DFT results

When an O atom (bonded to 2 In and 1 Ga; 3.13 Å from the defect) at an O vacancy holding two H (charge +2; as one H on metal and a hydroxyl; the missing O was bonded to 2 Ga and 1 Zn; nearest metals Ga at 2.0 Å, Zn at 2.1 Å, Ga at 2.5 Å, Ga at 3.1 Å and In at 3.4 Å) in amorphous InGaZnO4 is calculated with HSE06 on r²SCAN geometries (remark: such values missed their lab check; a learned potential made the glass), the quadrupole coupling C_Q of ¹⁷O is 5.87 MHz.